| compound | space group | system | method | electron-phonon coupling constant λ | electron mean free path at room temperature [nm] |
|---|---|---|---|---|---|
| AlB4Mg | Immm | - | r²SCAN | 0.314 | 35.67 |
| Cu3Si | Pm-3m | fixed Ni3Si cell | GGA-PBEsol | 0.194 | 22.85 |
| AuBaGa2In | Imm2 | fixed BaZnInGa2 cell | r²SCAN | 0.492 | 7.902 |
| Hf2V2N3 | Imm2 | - | r²SCAN | 0.898 | 1.585 |